LaMgAuP2 (P3m1) | HSE06 + spin-orbit coupling | undoped conductivity over relaxation time (600 K) 0.0030 ×10¹⁸ per Ω m s | undoped conductivity over relaxation time (900 K) 0.077 ×10¹⁸ per Ω m s